First-principles data

We ran r²SCAN+rVV10 on a CuScSe2(001) slab (Pnma) and found that its surface energy is 0.62 J/m2.
We ran r2SCAN meta-GGA on a MnFe7(211) slab (Im-3m) and found that its surface energy is 2.37 J/m2.
We ran r2SCAN meta-GGA on the (0001) surface of Sr3ZnTa2O9 (P-3m1) and found that its surface energy is 1.18 J/m2.
When a Zr3Mn2Ga6(102) slab (Pmmn) is calculated with r2SCAN meta-GGA, the surface energy is 1.58 J/m2.
When a Ba2Cu2O5(110) slab (Pna21) is calculated with r²SCAN+U+rVV10, the surface energy is 0.72 J/m2.
When a CaGaGeH(0001) slab (P3m1) is calculated with r2SCAN meta-GGA, the surface energy is 0.66 J/m2.
When a CaPdSb(101) slab (Pnma) is calculated with r²SCAN+rVV10, the surface energy is 0.88 J/m2.
When a Hf2NbAl(001) slab (Cmcm) is calculated with r2SCAN meta-GGA, the surface energy is 2.07 J/m2.
When a half-Heusler hafnium nickel tin(100) slab (F-43m) (ISPIN = 1) is calculated with r²SCAN+rVV10, the surface energy is 2.33 J/m2.
We ran r2SCAN meta-GGA on the (111) surface of Nb4CoSi (P4/mcc) (no spin) and found that its surface energy is 2.69 J/m2.
When a Tm2Ni3In5(111) slab (Cmc21) (ISPIN = 1) is calculated with r2SCAN meta-GGA, the surface energy is 1.24 J/m2.
When a V5Co(001) slab (Cmmm) is calculated with r2SCAN meta-GGA, the surface energy is 2.77 J/m2.
We ran r²SCAN+rVV10 on a Cd2ZnTe2Se(10-10) slab (P3m1) and found that its surface energy is 0.54 J/m2.
When the (001) face of alacranite (As8S9) is calculated with r²SCAN+rVV10, the surface energy is 0.19 J/m2.
When a TeSe(10-11) slab (P3121) is calculated with r²SCAN+rVV10, the surface energy is 0.26 J/m2.
We ran r2SCAN meta-GGA on a half-Heusler ZrCoSb(110) slab (ISPIN = 1) and found that its surface energy is 1.86 J/m2.
When the (0001) surface of AlGeTe (R-3m) is calculated with r²SCAN+rVV10, the surface energy is 0.12 J/m2.
We ran r2SCAN meta-GGA on a BaGa2SiSe6(100) slab (P1) (remark: may be polar) and found that its surface energy is 0.48 J/m2.
We ran r²SCAN+rVV10 on the (302) surface of pyrite-type MgTe2 (Pa-3) and found that its surface energy is 0.55 J/m2.
We ran r2SCAN meta-GGA on a quadruple perovskite calcium copper titanate(100) slab and found that its surface energy is 1.12 J/m2.
We ran r²SCAN+rVV10 on a Cu4Te3S(101) slab (Pmn21) and found that its surface energy is 0.43 J/m2.
We ran r2SCAN meta-GGA on a sillenite Bi12ZrO20(110) slab (remark: may be polar) and found that its surface energy is 0.72 J/m2.
When a TaMoCo6(10-10) slab (P-6m2) is calculated with r2SCAN meta-GGA, the surface energy is 2.57 J/m2.
When a Cd2Ge2AsP3(101) slab (C2) is calculated with r2SCAN meta-GGA, the surface energy is 0.70 J/m2.
We ran r2SCAN meta-GGA on a half-Heusler TiRhSb(100) slab and found that its surface energy is 1.81 J/m2.
When a Sr3CuRhO6(010) slab (C2/c) is calculated with r2SCAN meta-GGA, the surface energy is 1.07 J/m2.
When a CaCuSb(0001) slab (P63/mmc) is calculated with r²SCAN+rVV10, the surface energy is 1.06 J/m2.
When a Ca3NbO6(10-10) slab (R-3) is calculated with r2SCAN meta-GGA, the surface energy is 0.53 J/m2.
When a TiWN2(110) slab (P4/mmm) is calculated with r2SCAN meta-GGA, the surface energy is 1.07 J/m2.
When a BaPd2In(110) slab (Pnma) is calculated with r2SCAN meta-GGA, the surface energy is 0.77 J/m2.
When the (110) surface of Nb5Cu4Si4 (I4/m) is calculated with r2SCAN meta-GGA, the surface energy is 2.09 J/m2.
When an Au2BrCl3(11-1) slab (P-1) is calculated with r²SCAN+rVV10, the surface energy is 0.25 J/m2.